We ran r²SCAN on HSE06 geometries on substitutional F on the O site adjacent to substitutional Ga on the Al site in theta-Al₂O₃ (charge 0, spin 1/2, on the Al site with 4 O at a mean 1.77 Å and the O site with 3 Al at a mean 1.83 Å, about Cs symmetry, nucleus: Al with 6 O at 1.82 to 2.02 Å, 3.25 Å from the atom with the most spin, mean of 2 alike) (remark: this charge is never the stable one; the isotropic part lacks core polarization) and found that its isotropic ²⁷Al hyperfine coupling a is 22.2 MHz and its axial ²⁷Al hyperfine coupling b (A∥ = a + 2b) is 1.08 MHz.
When substitutional Ir on the Al site in AlN (charge +1, spin 1/2, about C1 symmetry, nucleus: Al with 4 N at 1.87 to 1.88 Å, 3.25 Å from the atom with the most spin) is calculated with DD-PBE0 on HSE06 geometries (remark: the isotropic part lacks core polarization), the isotropic ²⁷Al hyperfine coupling a is 18.3 MHz and the axial ²⁷Al hyperfine coupling b (A∥ = a + 2b) is 2.09 MHz.